Calculated properties

compound  symmetry  case  theory  mean distance from Na to 2 O neighbours (for the defect's Na) [Å]
quartz (silicon dioxide)  P3₂21  sodium at an interstitial site, net charge +1, near-C2 geometry, strictly C1  HSE06 at r²SCAN's lattice  2.164